First-principles data

ordered Hf0.5Zr0.5Zn in No. 123 by HISS -> lowest Γ-point phonon frequency excluding acoustic modes (imaginary reported as negative) 117.8 1/cm
ordered La2GeBr1.5Cl0.5 in No. 8 by r²SCAN0 -> calculated E_g 1.49 eV
Ca2La4Pd3Pt3 in No. 139 by HSE06 (remark: doubtful: it includes the strain energy of another functional's geometry) -> formation energy from the elements -0.99 eV per atom
FeGaPb in No. 216 by r²SCAN-L (remark: not the ground state) -> net spin moment 0.71 Bohr magnetons per atom
zinc-blende BeS in No. 216, +1% biaxial strain in the (110) plane by r²SCAN+D3(BJ)-ATM -> energy relative to the unstrained structure 2.030 meV per atom, mean in-plane normal stress in the tension-positive convention 2.251 GPa
ordered SnS0.4Se0.6 in No. 166, on the lattice of Pb5S2Se3 by PET-OMAD-S (machine-learned potential) -> lowest Γ-point phonon frequency excluding acoustic modes (imaginary reported as negative) -67.42 1/cm
CdZn2O3 in No. 157, on the lattice of MgZn2O3 by CAM-B3LYP -> calculated E_g (direct) 4.960 eV
AgAlSiTe4 in No. 82 by r2SCAN -> lowest Γ-point phonon frequency excluding acoustic modes (imaginary reported as negative) 45.78 1/cm, direction-averaged lattice contribution to the thermal conductivity at 300 K 2.430 W m⁻¹ K⁻¹, lattice thermal conductivity perpendicular to the c axis at 300 K 2.358 W m⁻¹ K⁻¹, lattice thermal conductivity κ_L along c at 300 K 2.574 W m⁻¹ K⁻¹, mean phonon thermal conductivity κ_ph at 300 K, excluding phonon-isotope scattering 2.462 W m⁻¹ K⁻¹
Rb5CuSb2 in No. 166 by r²SCAN+D3(BJ) -> hole effective mass (harmonic mean over directions) 1.236 mₑ
MgNiAl2 in Cmcm by PET-OMAD-S (machine-learned potential) -> Voigt–Reuss–Hill shear modulus 40.84 GPa, modulus of elasticity (Hill average) 105.8 GPa, ν_H 0.295, polycrystalline longitudinal sound velocity 6.182 km/s, transverse acoustic velocity v_T in polycrystalline form 3.335 km/s, θ_D^el 444.7 K
MgHfPtZn in F-43m, at 15 GPa by PBEsol+SOC -> D(E) averaged from about 0.2 eV below to about 0.2 eV above E_F 0.391 states/eV per atom, Fermi-surface average of v_F 3.769 10⁵ m/s
HfRuCoSi in F-43m by HSE06 (remark: without LO-TO splitting) -> highest phonon wavenumber at q = 0 (without LO–TO splitting) 244 1/cm
Li3VSe4 in No. 215 by PBEsol -> formation energy from the elements -0.91 eV per atom
Ba2AuCuAl6 in No. 166 by HSE06 -> formation energy from the elements -0.27 eV per atom
Mg2CdP2 in No. 156 by PET-OMat-S (machine-learned potential) -> bulk elastic modulus 63 GPa
CuO in No. 154 by r²SCAN+D4 -> D(E) averaged from about 0.4 eV below to about 0.4 eV above E_F 0.658 states/eV per atom
Fe3S4 in No. 227 by PBEsol (remark: doubtful) -> D(E) averaged from about 0.4 eV below to about 0.4 eV above E_F 0.944 states/eV per atom, spin polarisation near the Fermi level -34.50 %, maximum atom-resolved spin moment 1.452 μ_B
Ti4Ga3Hg in I4/mmm, on the lattice of Ti4Cu3Hg by MACE-MPA-0 (machine-learned potential) (remark: without LO-TO splitting) -> highest phonon wavenumber at q = 0 (without LO–TO splitting) 328 1/cm
ordered Mg0.2Cd0.8Te in No. 119, -3% biaxial strain in the (001) plane, other dimensions held by PBEsol (remark: without LO-TO splitting) -> highest phonon wavenumber at q = 0 (without LO–TO splitting) 291 1/cm
AgMn2InTe4 in No. 121, -0.75% biaxial strain in the (001) plane by r2SCAN -> volume per atom 32.5 A^3/atom
IrRhCuSi in No. 216 by r2SCAN -> volume per atom 12.6 A^3/atom
ordered Ge0.5Si0.5C in No. 160 by PBEsol (remark: without LO-TO splitting) -> highest phonon wavenumber at q = 0 (without LO–TO splitting) 803 1/cm
ordered Mg0.25Cd0.5Hg0.25Se in No. 121 by HLE17 -> calculated E_g 1.50 eV
ScSnTe in No. 129, -1% biaxial strain in the (001) plane by SevenNet-0 (machine-learned potential) (remark: without LO-TO splitting) -> highest phonon wavenumber at q = 0 (without LO–TO splitting) 194 1/cm